According to rev-vdW-DF2, TlI (Cmcm) has a density of 7.04 g/cm³ and an energy above competing phases of -149 meV/atom. Experiment gives it a density of 7.1 g/cm³ (yellow rhombic).